First-principles data

compound	case	theory	remark	log10 of the equilibrium fractional coverage by the intact molecule, ignoring reactions (250 °C)
amorphous SiO2 with 4.1 OH per nm²	bis(ethylcyclopentadienyl)ruthenium adsorbed on a full inhibitor layer of trimethoxy(propyl)silane (bound by Si(nPr)(OMe)3 + H* → SiC5H13O2* + CH4O; 2.8 per nm²), 1.45 nm² cell, gas at 10 Pa	transition-state theory on HSE06-D3(BJ)//r2SCAN+rVV10	not checked against measurements; one patch of a glass that a learned potential made; the slab has a lower form; with estimated vibrations	-8.9
bare (111) face of copper	H2 adsorbed on a full inhibitor layer of methanethiol (bound by MeSH → CH3S* + ½ H2; 6.1 per nm²), A = 1.48 nm², P = 10 Pa	transition-state theory on r2SCAN+rVV10	this method missed its lab check on layers' densities and losses	-7.9